Calculated properties

At the PBEsol level, YLuCl3F3 (space group Fmm2) (remark: doubtful: the cell and its end members may not have kept one structure) shows an energy of mixing from YLuF6 and YLuCl6 in the Fm-3m structure of 6.477 meV/atom.